Simulation summary

DFT-r2SCAN gives triclinic Ni2Pd6Au3 [P-1] an average partial charge on nickel by Bader partitioning of 0.46 e, an average partial charge on palladium by Bader partitioning of -0.05 e and an average partial charge on gold by Bader partitioning of -0.21 e. DFT-r2SCAN predicts that monoclinic BaCa4Ag2 [P21/m] has an average partial charge on barium by Bader partitioning of 0.95 e, an average partial charge on calcium by Bader partitioning of 1.02 e and an average partial charge on silver by Bader partitioning of -2.51 e. r²SCAN+rVV10 gives RbAm2Cl8 [C2/m] an average partial charge on rubidium by Bader partitioning of 0.88 e, an average partial charge on americium by Bader partitioning of 2.11 e and an average partial charge on chlorine by Bader partitioning of -0.64 e. DFT-r2SCAN predicts that monoclinic Ca2MgTcO6 [P21/c] has an average partial charge on calcium by Bader partitioning of 1.61 e, an average partial charge on magnesium by Bader partitioning of 1.76 e, an average partial charge on technetium by Bader partitioning of 2.54 e and an average partial charge on oxygen by Bader partitioning of -1.25 e. DFT-r2SCAN gives rhombohedral dititanium carbide [R-3m] an average partial charge on titanium by Bader partitioning of 1.11 e and an average partial charge on carbon by Bader partitioning of -2.23 e. DFT-r2SCAN predicts that rhombohedral MgAl3Ge3 [R-3] has an average partial charge on magnesium by Bader partitioning of 1.61 e, an average partial charge on aluminum by Bader partitioning of 1.71 e and an average partial charge on germanium by Bader partitioning of -2.24 e. DFT-r2SCAN gives triclinic K2NF7 [P-1] an average partial charge on potassium by Bader partitioning of 0.91 e, an average partial charge on nitrogen by Bader partitioning of 0.89 e and an average partial charge on fluorine by Bader partitioning of -0.39 e. DFT-r2SCAN gives trigonal Ti2Rh3Ga [P-3m1] an average partial charge on titanium by Bader partitioning of 1.48 e, an average partial charge on rhodium by Bader partitioning of -1.12 e and an average partial charge on gallium by Bader partitioning of 0.39 e. DFT-r2SCAN gives trigonal LaMgAg2Al2 [P-3m1] an average partial charge on lanthanum by Bader partitioning of 1.46 e, an average partial charge on magnesium by Bader partitioning of 1.56 e, an average partial charge on silver by Bader partitioning of -1.90 e and an average partial charge on aluminum by Bader partitioning of 0.39 e. r²SCAN+rVV10 predicts that tetragonal Ba2La4Bi3N2 [I4/mmm] has an average partial charge on barium by Bader partitioning of 1.28 e, an average partial charge on lanthanum by Bader partitioning of 1.54 e, an average partial charge on bismuth by Bader partitioning of -1.73 e and an average partial charge on nitrogen by Bader partitioning of -1.78 e. DFT-r2SCAN gives tetragonal LaGa2Al2 [P4/nmm] an average partial charge on lanthanum by Bader partitioning of 1.41 e, an average partial charge on gallium by Bader partitioning of -1.70 e and an average partial charge on aluminum by Bader partitioning of 1.00 e. DFT-r2SCAN predicts that rhombohedral Ca10Al6Ge9 [R-3m] has an average partial charge on calcium by Bader partitioning of 1.36 e, an average partial charge on aluminum by Bader partitioning of 1.31 e and an average partial charge on germanium by Bader partitioning of -2.38 e. DFT-r2SCAN gives triclinic Sm2Mn3Sb4S12 [P-1] an average partial charge on samarium by Bader partitioning of 1.95 e, an average partial charge on manganese by Bader partitioning of 1.27 e, an average partial charge on antimony by Bader partitioning of 1.29 e and an average partial charge on sulfur by Bader partitioning of -1.07 e. DFT-r2SCAN gives cubic Ba2PdThO6 [Fm-3m] an average partial charge on barium by Bader partitioning of 1.59 e, an average partial charge on palladium by Bader partitioning of 1.51 e, an average partial charge on thorium by Bader partitioning of 2.63 e and an average partial charge on oxygen by Bader partitioning of -1.22 e. DFT-r2SCAN gives Ag5Si2S7 [Cc] an average partial charge on silver by Bader partitioning of 0.48 e, an average partial charge on silicon by Bader partitioning of 2.66 e and an average partial charge on sulfur by Bader partitioning of -1.10 e. DFT-r2SCAN gives tetragonal ScCoNiP2 [I-4m2] an average partial charge on scandium by Bader partitioning of 1.61 e, an average partial charge on cobalt by Bader partitioning of 0.03 e, an average partial charge on nickel by Bader partitioning of -0.05 e and an average partial charge on phosphorus by Bader partitioning of -0.80 e. DFT-r2SCAN gives orthorhombic BaPdO2 [Cmcm] an average partial charge on barium by Bader partitioning of 1.55 e, an average partial charge on palladium by Bader partitioning of 0.74 e and an average partial charge on oxygen by Bader partitioning of -1.14 e. DFT-r2SCAN predicts that orthorhombic Sc6NiRh5 [Immm] has an average partial charge on scandium by Bader partitioning of 1.56 e, an average partial charge on nickel by Bader partitioning of -1.20 e and an average partial charge on rhodium by Bader partitioning of -1.63 e. DFT-r2SCAN predicts that tetragonal ordered ZrTe0.5Se0.5 [P4mm] has an average partial charge on zirconium by Bader partitioning of 1.16 e, an average partial charge on tellurium by Bader partitioning of -1.06 e and an average partial charge on selenium by Bader partitioning of -1.26 e. DFT-r2SCAN gives monoclinic Y3Pd3Ga8 [C2/m] an average partial charge on yttrium by Bader partitioning of 1.68 e, an average partial charge on palladium by Bader partitioning of -1.10 e and an average partial charge on gallium by Bader partitioning of -0.22 e. DFT-r2SCAN predicts that tetragonal SrIr2Zn9 [I41/amd] has an average partial charge on strontium by Bader partitioning of 1.39 e, an average partial charge on iridium by Bader partitioning of -1.25 e and an average partial charge on zinc by Bader partitioning of 0.12 e. r²SCAN+U gives tetragonal Ag2CoF6 [P42/mnm] an average partial charge on silver by Bader partitioning of 1.09 e, an average partial charge on cobalt by Bader partitioning of 1.98 e and an average partial charge on fluorine by Bader partitioning of -0.69 e. DFT-r2SCAN gives triclinic La7Ta3W4O30 [P-1] an average partial charge on lanthanum by Bader partitioning of 2.25 e, an average partial charge on tantalum by Bader partitioning of 2.96 e, an average partial charge on tungsten by Bader partitioning of 3.09 e and an average partial charge on oxygen by Bader partitioning of -1.23 e. DFT-r2SCAN predicts that Mg8RuZn2 [C2/m] has an average partial charge on magnesium by Bader partitioning of 1.40 e, an average partial charge on ruthenium by Bader partitioning of -5.58 e and an average partial charge on zinc by Bader partitioning of -2.79 e.